First-principles data

the reaction CHCH2CH2C* → CCH2CH2C* + H* on Ir(211) was studied in harmonic transition-state theory on optB88-vdW//rev-vdW-DF2 (remark: the same calculation in rev-vdW-DF2 missed its lab check on barriers), where its log10 of the forward rate coefficient in s⁻¹ at 200 °C equals 10.0, its log10 of the forward rate coefficient in s⁻¹ at 300 °C equals 10.5, its log10 of the forward rate coefficient in s⁻¹ at 400 °C equals 10.9 and its log10 k_b (s⁻¹ per site, unit coverages) at 300 °C equals 5.9.

the elementary step CHC(O)O* + * → CC(O)O* + H* on Mo(110) was studied in harmonic transition-state theory on r2SCAN+rVV10//rev-vdW-DF2 (remark: the same calculation in rev-vdW-DF2 missed its lab check on barriers), where its log10 of the forward rate coefficient in s⁻¹ at 200 °C equals 6.2, its log10 of the forward rate coefficient in s⁻¹ at 300 °C equals 7.3, its log10 of the forward rate coefficient in s⁻¹ at 400 °C equals 8.1 and its log10 k_b (s⁻¹ per site, unit coverages) at 300 °C equals 3.8.

Within harmonic transition-state theory on optB88-vdW//rev-vdW-DF2, the reaction Ru(cymene)(chd)* → Ru(cyclo[CH2CHCHCHCHCH])(cymene)* + H* on Ru(0001) precovered with 10.1 H per nm² (1.59 nm² cell, chd: 1,3-cyclohexadiene, cymene: p-cymene) (remark: the same calculation in rev-vdW-DF2 missed its lab check on clean surfaces' barriers; the search may have missed a lower arrangement of the layer; may be too fast, as any rise to the separated fragments isn't counted) is found to have a log10 of the forward rate coefficient in s⁻¹ at 200 °C of 7.7, a log10 of the forward rate coefficient in s⁻¹ at 300 °C of 8.6 and a log10 of the forward rate coefficient in s⁻¹ at 400 °C of 9.3.

the reaction CH3OH* → CH2OH* + H* on Mo/N-terminated β-Mo2N(001) was studied in harmonic transition-state theory on rev-vdW-DF2 (remark: this method missed its lab check on barriers), where its log10 of the forward rate coefficient in s⁻¹ at 200 °C equals 4.7, its log10 of the forward rate coefficient in s⁻¹ at 300 °C equals 5.9, its log10 of the forward rate coefficient in s⁻¹ at 400 °C equals 6.8 and its log10 of the reaction probability per incident gas molecule at 300 °C equals -2.1.

Within harmonic transition-state theory on RPBE//rev-vdW-DF2, CH3CH(CH2)CH3 ligand loss from Al(CH3CH(CH2)CH3)Br* to give AlBr* and CH3CH(CH2)CH3* on the Al-terminated (110) surface of Al3Ti is found to have a log10 of the forward rate coefficient in s⁻¹ at 200 °C of 7.1, a log10 of the forward rate coefficient in s⁻¹ at 300 °C of 8.0, a log10 of the forward rate coefficient in s⁻¹ at 400 °C of 8.7 and a log10 k_b (s⁻¹ per site, unit coverages) at 300 °C of 11.1.

Within harmonic transition-state theory on r2SCAN+rVV10//rev-vdW-DF2, the dissociation of adsorbed CH3CHCH2 into adsorbed CH3CHCH and adsorbed H on the Si-terminated (021) surface of C49-TiSi2 (indexed with a < c < b) (remark: the same calculation in rev-vdW-DF2 missed its lab check on barriers; the barrier may be too low, as DFT didn't follow the whole path) is found to have a log10 of the forward rate coefficient in s⁻¹ at 200 °C of 4.2, a log10 of the forward rate coefficient in s⁻¹ at 300 °C of 5.7, a log10 of the forward rate coefficient in s⁻¹ at 400 °C of 6.8, a log10 k_b (s⁻¹ per site, unit coverages) at 300 °C of 2.9 and a log10 of the reaction probability per incident gas molecule at 300 °C of -0.9.

Within harmonic transition-state theory on r2SCAN+rVV10//rev-vdW-DF2, C2H5(ads) → C2H4(ads) + H(ads) on CoAl(110) with mixed Al/Co termination (remark: the same calculation in rev-vdW-DF2 missed its lab check on barriers; the slab's lower magnetic state isn't used) is found to have a log10 of the forward rate coefficient in s⁻¹ at 200 °C of 11.6, a log10 of the forward rate coefficient in s⁻¹ at 300 °C of 11.7, a log10 of the forward rate coefficient in s⁻¹ at 400 °C of 11.8 and a log10 k_b (s⁻¹ per site, unit coverages) at 300 °C of 4.2.

the elementary step CH3C(CH3)N* → CH3CN* + CH3* on TiN(100) with mixed N/Ti termination was studied in harmonic transition-state theory on r2SCAN+rVV10//rev-vdW-DF2 (remark: the same calculation in rev-vdW-DF2 missed its lab check on barriers), where its log10 of the forward rate coefficient in s⁻¹ at 200 °C equals -2.1, its log10 of the forward rate coefficient in s⁻¹ at 300 °C equals 0.5, its log10 of the forward rate coefficient in s⁻¹ at 400 °C equals 2.3 and its log10 k_b (s⁻¹ per site, unit coverages) at 300 °C equals 5.0.

Within harmonic transition-state theory on r2SCAN+rVV10//rev-vdW-DF2, the reaction AlHCl(a) → AlH(a) + Cl(a) on Al-terminated γ-TiAl(110) (remark: the same calculation in rev-vdW-DF2 missed its lab check on barriers; the slab's lower magnetic state isn't used) is found to have a log10 of the forward rate coefficient in s⁻¹ at 200 °C of 9.3, a log10 of the forward rate coefficient in s⁻¹ at 300 °C of 9.9, a log10 of the forward rate coefficient in s⁻¹ at 400 °C of 10.3 and a log10 k_b (s⁻¹ per site, unit coverages) at 300 °C of 11.6.

the reaction Al(hfac)(CH3)2* → Al(hfac)(CH3)* + CH3* on Rh(111) (hfac: hexafluoroacetylacetonate) was studied in harmonic transition-state theory on r2SCAN+rVV10//rev-vdW-DF2 (remark: the same calculation in rev-vdW-DF2 missed its lab check on barriers; a bond is so stretched that an adsorbate may be little more than its pieces; the barrier may be far too high, as the path may not begin at the reactant's lowest pose; the path may not begin at the reactant's pose; the slab's lower magnetic state isn't used), where its log10 of the forward rate coefficient in s⁻¹ at 200 °C equals 8.5, its log10 of the forward rate coefficient in s⁻¹ at 300 °C equals 9.1 and its log10 of the forward rate coefficient in s⁻¹ at 400 °C equals 9.6.

the reaction cyclo[CH(SiCl)CHCHCHCH]* → cyclo[CH(Si)CHCHCHCH]* + Cl* on Ni/Si-terminated NiSi(010) (axes b < a < c) was studied in harmonic transition-state theory on RPBE//rev-vdW-DF2, where its log10 of the forward rate coefficient in s⁻¹ at 200 °C equals 7.0, its log10 of the forward rate coefficient in s⁻¹ at 300 °C equals 8.0 and its log10 of the forward rate coefficient in s⁻¹ at 400 °C equals 8.7.

the reaction W(C2H5)F3* → WF3* + C2H5* on W(110) was studied in harmonic transition-state theory on r2SCAN+rVV10//rev-vdW-DF2 (remark: the same calculation in rev-vdW-DF2 missed its lab check on barriers), where its log10 of the forward rate coefficient in s⁻¹ at 200 °C equals 7.2, its log10 of the forward rate coefficient in s⁻¹ at 300 °C equals 8.2, its log10 of the forward rate coefficient in s⁻¹ at 400 °C equals 9.0 and its log10 k_b (s⁻¹ per site, unit coverages) at 300 °C equals 3.0.